First-principles data

- Sr2AgAu7 (space group P-4m2): r2SCAN meta-GGA calculated band gap including spin-orbit coupling 0.00 eV
- K2Cd(SeO3)2 (space group R-3m): r2SCAN meta-GGA E_hull 0.0 meV/atom, energy of cohesion 3.67 eV atom⁻¹, D_calc 4.16 g/cm³
- Rb3N2F9 (space group P321): r²SCAN+rVV10 zz component of the N electric-field-gradient tensor in its principal axis system -12.8 ×10²¹ V/m², η of the EFG at N 0.00, N NQCC (absolute value) 6.31 MHz, N NQR frequency ν_NQR (highest line) 4.73 MHz
- CuIn5S8 (space group C2): r2SCAN meta-GGA mean atoms-in-molecules (AIM) charge on Cu 0.54 e, mean atoms-in-molecules (AIM) charge on In 1.31 e, mean atoms-in-molecules (AIM) charge on S -0.89 e
- GeB3 (space group Imma): r2SCAN meta-GGA modulus of rigidity (G) 132 GPa, Young's modulus 308 GPa, Poisson's ratio 0.16, D_calc 4.10 g/cm³, bulk modulus B 152 GPa, universal anisotropic index 0.05
- AgCr2S4 (space group C2/m): r2SCAN meta-GGA E_form -0.75 eV atom⁻¹
- CaLaPtZn (space group Amm2): r2SCAN meta-GGA interband contribution to ε2 at 0.5 eV 91, interband contribution to ε2 at 0.75 eV 66, interband contribution to ε2 at 1 eV 46, interband contribution to ε2 at 1.25 eV 27, interband contribution to ε2 at 1.5 eV 22, interband contribution to ε2 at 2 eV 9.9
- Ca3Ag8Sn (space group R3m): r2SCAN meta-GGA interband contribution to ε2 at 3 eV 6.1, interband contribution to ε2 at 5 eV 3.5
- SrFeF4 (space group C2/c): r²SCAN+U me* 1.60 m_0
- C15H13BrN2O (space group P2_1): r²SCAN+rVV10 effective mass of electrons at an angle of 20° to the normal of the ab plane 4.2 m_0, conduction-band effective mass along b 7.5 m_0, electron effective mass at 20° from the a axis 41 m_0
- InAlO3 (space group R-3): r2SCAN meta-GGA stiffness matrix element C11 374 GPa, stiffness matrix element C12 160 GPa, stiffness matrix element C13 121 GPa, stiffness matrix element C33 343 GPa, stiffness matrix element C44 87.8 GPa, stiffness matrix element C14 15.2 GPa
- Li4PtTiO6 (space group C2): HSE06 hybrid DFT calculated E_gap 3.99 eV